First-principles data

formula  symmetry  system  theory  remark  result  lab value
V-Al-Bi compound VAlBi  P3<sub>1</sub>12  (0001) slab, t<sub>film</sub> = 7.2 Å  PBE  -  specific surface energy 0.71 J/m2  -
wurtzite AlN  P63mc  neutral Al vacancy, 36-atom cell  LDA  -  total spin moment per cell 3 μ_B; largest atomic spin magnetic moment 0.525 μ_B  -
CdHgSeTe (11-20) surface  R3m  t<sub>film</sub> = 9.1 Å  PBE+D3  -  calculated electronic band gap 1.01 eV  -
ZrSSe  R3m  -  PET-MAD-S 1.6 (machine-learned potential)  doubtful: it includes the strain energy of another functional's geometry  enthalpy of formation -1.51 eV per atom  -
tetragonal BiOI  -  2D slab, 3L  revPBE+D3(BJ)  -  IP 6.49 eV  -
GaAlP2  P3m1  -  r2SCAN  -  unit cell dimension a 3.851 Å; unit-cell parameter c 12.69 Å; crystallographic density D<sub>x</sub> 3.234 g/cm3; average distance from each atom to its closest neighbor 2.362 Å; minimum distance between any two atoms 2.361 Å  -
yttrium lead vanadium oxide (YPb<sub>2</sub>VO<sub>6</sub>)  Amm2  -  PET-OMat-S (machine-learned potential)  -  modulus of rigidity (Hill average) 19.66 GPa; polycrystalline Young's modulus (Hill) 52.80 GPa; Poisson's ratio from the Hill-averaged bulk and shear moduli 0.343; longitudinal sound speed in the polycrystalline material 3.512 km/s; speed of sound (shear waves, polycrystal) 1.718 km/s; θ<sub>D</sub> from the mean sound velocity 227.0 K  -
AlZr<sub>2</sub>C MAX phase  P6<sub>3</sub>/mmc  neutral aluminum vacancy, 32-atom supercell, referenced to the pure elements  PET-OMat-S (machine-learned potential)  -  defect formation energy 2.29 eV  -
geikielite (MgTiO3)  R-3  (11-20) surface, 10.2 Å film  PBE0  -  CBM depth below vacuum 3.02 eV  -
MoTaS3Se  P3m1  As substituting for Se, 1 in 4  r2SCAN+rVV10  doubtful  mean density of states in a window of roughly ±0.4 eV centred on E<sub>F</sub> 0.484 states/eV per atom  -
beta-Si3N4  P63/m  (0001) surface, 5.9 Å film  PBE+D3(BJ)  -  IP 6.02 eV  -
marcasite-type RuSb<sub>2</sub>  -  lead at the antimony position, 1/16 substitution  r2SCAN  -  calculated HOMO-LUMO gap 0.000 eV  -
Ti<sub>2</sub>CO  R-3m  -  PBEsol  -  cell volume per atom 9.8 Å³ per atom  -
Ga4AlPAs4  I-4m2  (100) surface, 4.0 Å film  PBE+D3  -  CBM depth below vacuum 3.56 eV  -
hafnium molybdenum silicide (HfMoSi)  Pnma  (001) slab, t<sub>film</sub> = 12.2 Å  PBEsol  -  work function φ 4.35 eV  -
zinc cadmium sulfide (ZnCd<sub>3</sub>S<sub>4</sub>)  P-43m  neutral zinc vacancy, 32 atoms/cell  revPBE+D3  doubtful: the moment doesn't fit the electron count, so bands are partly filled on this k-mesh  total spin moment per cell 0.888 μ_B; largest atomic spin magnetic moment 0.076 μ_B  -
aluminum gallium nitride (Al<sub>5</sub>GaN<sub>6</sub>)  P31m  -  SevenNet-l3i5 (machine-learned potential)  -  bulk modulus B<sub>0</sub> 192 GPa  -
yttrium scandium aluminum nitride (Y<sub>2</sub>ScAlN<sub>4</sub>)  P2/m  neutral yttrium vacancy (site 1 of 2), 32-atom supercell, referenced to the pure elements  TPSS  doubtful: it includes the strain energy of another functional's geometry  defect formation energy 7.88 eV  -
D019 GaFe<sub>3</sub> (0001) surface  -  t<sub>film</sub> = 4.1 Å  PBEsol  -  magnetization M 1.80 Bohr magnetons per atom  -
Ge<sub>2</sub>STe (010) surface  Cm  t<sub>film</sub> = 9.9 Å  HSE06@PBE  -  calculated minimum direct band gap 1.062 eV  -
WNbS<sub>3</sub>Se  Cm  2D slab, 2L  PBE+D3(BJ)  -  mean density of states in a window of roughly ±0.2 eV centred on E<sub>F</sub> 0.496 states/eV per atom  -
cadmium chromium selenide (CdCr<sub>2</sub>Se<sub>4</sub>)  I4<sub>1</sub>/amd  -  WC  -  calculated maximum gap around the Fermi energy 0.305 eV; calculated HOMO-LUMO gap 0.305 eV  CdCr2Se4 (spinel, Fd-3m): optical gap = 1.35 eV (190 K, optical absorption edge)
yttrium tantalum oxide (YTaO<sub>4</sub>)  P2<sub>1</sub>  -  PBEsol  -  harmonic average of the effective mass of holes over crystal directions 1.884 m_e  -
GeSi<sub>2</sub>N<sub>4</sub> (010) surface  P2<sub>1</sub>/m  t<sub>film</sub> = 6.0 Å  PBEsol  -  CBM depth below vacuum 4.55 eV  -
Ge<sub>7</sub>Si  Pmm2  neutral germanium vacancy (site 1 of 5), +3% equibiaxial strain in (100) ∥ cubic {110}, supercell size: 32 atoms  PBEsol  -  avg. 1NN radial relaxation around the defect (+ outward, − inward) -0.193 Å; maximum change in position of a host atom 0.409 Å  -
zinc thallium gallium oxide (ZnTlGaO<sub>4</sub>)  R3m  -  PBE+D3(BJ)  doubtful: it includes the strain energy of another functional's geometry  enthalpy of formation -1.28 eV per atom  -
GeSi3O8  C2  -  PBE0  -  calculated maximum gap around the Fermi energy 7.311 eV; calculated HOMO-LUMO gap 7.311 eV  -
titanium nitride (TiN)  -  indium at the titanium position, 1/16 substitution  PBEsol  -  unit cell dimension a 4.240 Å; average bond length at the dopant site (6 nearest neighbors) 2.188 Å; lattice volume change on a per-atom basis 2.444 %  -
bcc Ta (001) surface  -  t<sub>film</sub> = 6.6 Å  SevenNet-0 (machine-learned potential)  -  specific surface energy 2.73 J/m2  Ta (Im-3m): mean surface energy = 2.5 J/m² (at the melting point)
CdMgSTe (11-20) surface  R3m  t<sub>film</sub> = 6.5 Å  RPBE+D3  -  CBM depth below vacuum 3.56 eV  -
Ta-Mo compound TaMo  Cmmm  -  PET-MAD-S 1.6 (machine-learned potential)  -  enthalpy of formation -0.09 eV per atom  -
HgZnS2  P3m1  -  revPBE  -  calculated electronic band gap 0.66 eV  -